DFT results

monoclinic hafnium(IV) oxide [P21/c], In-vacancy pair (In_Hf–V_O), charge -2, spin 1/2, on the O site with 3 Hf at a mean 2.08 Å, about C1 symmetry, nucleus: O with 3 Hf at 2.04 to 2.14 Å, 3.78 Å from the atom with the most spin by r²SCAN on HSE06 geometries → quadrupole coupling eQVzz/h of ¹⁷O 1.06 MHz, net spin on the atom (in its Voronoi cell) 0.018 electrons
α-quartz SiO2 [P3221], vacancy of Si next to interstitial Li, charge -2, spin 1/2, about C1 symmetry, nucleus: O with 2 Si at 1.60 to 1.65 Å, 4.83 Å from the atom with the most spin by r²SCAN on HSE06 geometries (remark: HSE06, which gave the structure, may spread the hole too far) → quadrupole coupling eQVzz/h of ¹⁷O -5.34 MHz, net spin on the atom (in its Voronoi cell) 0.014 electrons